First-principles data

gas-phase reaction AlMe2Cl + NH3 → AlMeCl(NH2) + CH4 by r2SCAN-D4//PBE0-D3(BJ) (remark: not checked against measurements) -> 298 K reaction enthalpy -97.8 kJ mol⁻¹
wz-GaN:Zn,Si with 16.7% Zn and 16.7% Si as percentages of all cation sites, stress-free, one quasi-random Ga32Zn8Si8N48 cell by PBEsol (remark: not checked against measurements) -> piezoelectrically stiffened longitudinal sound velocity along the c axis 8.15 km s⁻¹